First-principles data

According to HSE06, CaPd4Ga2Al (R-3m) (remark: doubtful: it includes the strain energy of another functional's geometry) has an E_f of -0.9 eV per atom.
At the MACE-MPA-0 (machine-learned potential) level, the I_Te defect (2-fold site) in Al₅Sb₃Te₃ (Pm) (1 of 9 replaced) shows an energy of substitution of -0.4 eV.
At the PBEsol level, In₂GaAs₂Sb (P3̄m1) shows a unit-cell parameter a of 3.941 angstrom, a cell length c of 10.17 angstrom, a density of 6.931 g/cc, a mean nearest-neighbour distance of 2.785 angstrom and a closest atom–atom distance of 2.696 angstrom.
According to WC, Mg₆RhAg₂(101̄0) (P3̄m1) (d_slab = 8.0 Å) (remark: doubtful: it includes the strain energy of another functional's geometry) has a surface energy of 1.0 J/m².
At the rev-vdW-DF2 level, the (110) surface of YScInAl (F-43m) (12.5 Å film) shows an E_vac − E_F of 3.9 eV.
According to LDA, SrMgZn₂Ge₂(112̄0) (P3̄m1) (d_slab = 10.7 Å) has an E_vac − E_F of 3.5 eV.
At the r2SCAN level, AgSi₂Bi₃ (Cc) shows a calculated energy gap of 0.0 eV.
At the r2SCAN level, ScZr₂Co (Pnma) shows a unit-cell parameter a of 6.199 angstrom, a unit-cell parameter b of 9.082 angstrom, a cell length c of 5.740 angstrom, a density of 5.885 g/cc, a mean nearest-neighbour distance of 2.521 angstrom and a closest atom–atom distance of 2.509 angstrom.
At the HSE06 level, the Si_C defect (site 1 of 2) in NaLa₂C₃O₉F (P6̄m2) (1 of 9 replaced) shows a unit-cell parameter a of 5.159 angstrom, a cell length c of 8.659 angstrom, an average distance from the dopant site to its 3 nearest neighbors of 1.561 angstrom and a relative variation of the volume per atom of 2.145 %.
According to HSE06, YZr₃N₄ (Pm3̄m) has a mean density of states in a window of roughly ±0.4 eV centred on E_F of 0.244 states/eV per atom.
At the BEEF-vdW level, the Ge_As defect in HfZrAs₂S₂ (C2) (1 of 10 replaced) (remark: doubtful: it includes the strain energy of another functional's geometry) shows an energy of substitution of 0.9 eV.
According to HSEsol, a film, in (110) orientation, of Co₂ZnSi (film thickness ~11 Å, plane indexed on the ordered lattice, Fe replacing the outermost Co atoms) (remark: doubtful) has an E_vac − E_F of 4.6 eV.
At the revTPSS level, the V_Ta[0] defect in Ta₂Ru₃ (I4/mmm) (ruthenium-rich, 25 atoms/cell) (remark: doubtful: it includes the strain energy of another functional's geometry) shows a defect formation energy of 3.0 eV.
At the BEEF-vdW level, NiB(010) (Pnma) (d_slab = 8.9 Å) shows a mean density of states in a window of roughly ±0.2 eV centred on E_F of 0.383 states/eV per atom.
At the r2SCAN level, NiAlGe (F4̄3m) shows a mean density of states in a window of roughly ±0.4 eV centred on E_F of 0.325 states/eV per atom.
According to B1WC, Ga substituting for B in LiCa4B3N6 (Im-3m) (1 in 6) has a calculated maximum gap around the Fermi energy of 2.849 eV and a calculated energy of the lowest unoccupied state relative to the highest occupied state of 2.849 eV.
At the r2SCAN+rVV10 level, Cr substituting for Mo in ZrWMo2S8 (P-6m2) (1 in 6) shows a unit-cell parameter a of 3.256 angstrom, a cell length c of 24.75 angstrom, an average distance from the dopant site to its 6 nearest neighbors of 2.346 angstrom and a relative variation of the volume per atom of -0.718 %.
At the WC level, the Ag_Mg defect in wurtzite MgSe (1 of 24 replaced) (remark: doubtful: it includes the strain energy of another functional's geometry) shows an energy of substitution of 3.7 eV.
According to r2SCAN+rVV10, the Zn_Au[0] defect in Pd₄AuZn₅ (P4/mmm) (40-site supercell, all Δμ = 0 relative to the elemental phases) (remark: doubtful: it includes the strain energy of another functional's geometry) has a defect formation energy of 0.3 eV.
According to SevenNet-0 (machine-learned potential), YAl₂InN₄ (C2/m) has a Θ_D (elastic) of 556.2 K.
According to r2SCAN, MgZrPd (P31m) has a unit-cell parameter a of 7.395 angstrom and a cell length c of 3.605 angstrom.
According to r2SCAN, SrInN(100) (P4/nmm) (d_slab = 9.6 Å) has a surface energy of 0.9 J/m².
At the HISS+SOC level, the (11-20) surface of Mg2STe (R3m) (8.5 Å film) shows a calculated energy gap of 3.4 eV.
At the LDA level, Sn₅BiSe₆(010) (C2/m) (d_slab = 12.4 Å) shows a calculated energy gap of 0.0 eV.
At the HISS level, Cs₃AuGe₄ (Pmmn) shows a calculated energy gap of 1.4 eV.
At the HSE12 level, Nb₆WPd(100) (I4/mmm) (d_slab = 9.2 Å) shows an E_vac − E_F of 4.3 eV.
At the PBEsol level, Ca substituting for Ba in BaSr2O3 (Immm) (11.1% Ca) shows a calculated maximum gap around the Fermi energy of 2.369 eV and a calculated energy of the lowest unoccupied state relative to the highest occupied state of 2.369 eV.
At the LDA level, the V_Pt[0] defect in BaPtGa₃ (I4mm) (25-atom host supercell) shows a mean density of states in a window of roughly ±0.4 eV centred on E_F of 0.484 states/eV per atom.
According to PBEsol, SrCuAs (I4₁md) has a mean density of states in a window of roughly ±0.4 eV centred on E_F of 0.254 states/eV per atom.
According to r2SCAN+rVV10, ordered GeSe₀.₆₂₅S₀.₃₇₅ (Cm) has an average bond length from S to its 3 closest atoms of 2.430 angstrom and an average bond length from Se to its 3 closest atoms of 2.539 angstrom.
According to PBEsol, the Agᵢ[0] defect in Ag₂GeTe₃ (Cm) (30-atom host supercell) has a mean density of states in a window of roughly ±0.4 eV centred on E_F of 0.258 states/eV per atom.
At the r2SCAN level, the In_Mg defect (site 1 of 2) in β-MgMoO₄ (C2/m) (1 of 4 replaced) shows a total magnetic moment per cell of 1 Bohr magnetons and a largest on-site spin moment of 0.227 Bohr magnetons.